Co atom inserted into amorphous SrTiO3, Fermi level at mid-gap by r2SCAN meta-GGA (remark: not checked against measurements; a learned potential made the glass) -> minimum-energy charge state q 2 e
GaN in P6_3mc, Na_i at the threading screw dislocation (b = c), Burgers vector [0001], line along [0001], lowest core structure found, one defect per 10.4 Å of line by HSE06 on r²SCAN geometries (remark: not checked against measurements) -> most stable charge state at the dislocation core with the Fermi level at mid-gap 1 e, most stable charge state in the bulk with the Fermi level at mid-gap 1 e, (+1/-1) transition level above the bulk valence band maximum for the defect at the dislocation core 2.18 eV
Si in Fd-3m, Mn_i at the core of the undissociated 60° dislocation, Burgers vector 1/2⟨110⟩, line along ⟨110⟩, glide plane (111), core structure: glide set, with a 5/7 ring and its core atoms paired along the line, one defect per 15.4 Å of line by HSE06 on r²SCAN geometries (remark: not checked against measurements) -> most stable charge state at the dislocation core with the Fermi level at mid-gap 1 e, most stable charge state in the bulk with the Fermi level at mid-gap 1 e, (+2/+1) transition level above the bulk valence band maximum for the defect in bulk material 0.40 eV, (+1/0) transition level above the bulk valence band maximum for the defect in bulk material 0.99 eV